## Ti₃AlC(001)/m-HfO₂(001)/Ti₃AlC(001) stack with an interstitial C, in the outermost atomic layer of the electrode at interface 1, areal density 7.5×10¹³ cm⁻²
DFT (r2SCAN) results
remark: one site in one model
minimum bond length at the C atom (C–Al bond): 2.04 angstrom
Q_Bader(C): -2.57 e